Simulation summary

Crystal & Symmetry & System & Functional & Remark & Work function [eV] \\
\hline
HfSbS4 & - & F substituting for S (next to 2 Hf and 1 Sb) in a sheet, 1 in 24 & r²SCAN+SOC & doubtful & 5.95 \\
Cu2 Pt1 & I4$_1$/amd & (001)-oriented surface, 22.3 Å film & HSE12s & - & 5.26 \\
TiNi3 & I4/mmm & (100) surface, 5.3 Å film & DFT-PBEsol & - & 4.44 \\
YCuP & P-6m2 & (11-20) surface, 11.7 Å film & DFT (LDA) & - & 4.09 \\
Ag1 La3 Mg2 & P4/mmm & (110)-oriented surface, 11.0 Å film & SG4 & - & 2.93 \\
Se4 V5 & I4/m & (110)-oriented surface, 13.0 Å film & DFT-HSE06 & - & 3.96 \\
Au3 In1 Sc4 & R$\bar{3}$m & (11$\bar{2}$0)-oriented surface, 4.8 Å film & DFT-PBEsol & - & 3.86 \\
Ni1 Pd2 Sc4 Zn1 & R$\bar{3}$m & (11$\bar{2}$0)-oriented surface, 9.2 Å film & DFT-PBEsol & - & 3.49 \\
B2 C1 Rh2 Th1 & I4/mmm & (100)-oriented surface, 3.8 Å film & r²SCAN+SOC & - & 4.15 \\
Cu1 Ru2 Ti3 & P4/mmm & (110)-oriented surface, 8.6 Å film & DFT-HSE06 & - & 4.52 \\
Al1 Ti2 & - & (010) thin film, about 9 Å thick, with In for the outermost Al & DFT (LDA) & doubtful & 4.60 \\
Nb1 Pd2 Pt4 & - & (110) thin film, about 11 Å thick (on the ordered crystal's own axes), with Ni for the outermost Pd & DFT-r2SCAN & - & 5.19 \\